Mn2Au2O5 (C2/m) by r²SCAN+U -> volume per atom 13.6 Å3/atom
orthorhombic Co$_6$B (Pbcm) by r2SCAN -> volume per atom 9.9 Å3/atom